DFT (r2SCAN) predicts that WSi2C3 (Imm2, orthorhombic) (+0.75% strain applied along the [001] axis) has a longest distance from Si to its first shell of neighbours of 1.902 Å and a mean transverse strain of -0.228 %.

DFT (r2SCAN) gives PdNi3Si4 (Amm2) (-2% biaxial strain in the (100) plane) a longest distance from Si to its first shell of neighbours of 2.829 Å and a strain normal to the (100) plane of 2.588 %.

DFT (r2SCAN) gives wurtzite-kesterite copper zinc silicon sulfide (-0.75% biaxial strain parallel to (001)) a longest distance from Si to its first shell of neighbours of 2.148 Å and a strain normal to the (001) plane of 0.655 %.

hybrid DFT (HSE06) predicts that Sn3Si2Ge (Imm2, orthorhombic) (-1.5% biaxial strain parallel to (001)) has a longest distance from Si to its first shell of neighbours of 2.593 Å and a strain normal to the (001) plane of 1.232 %.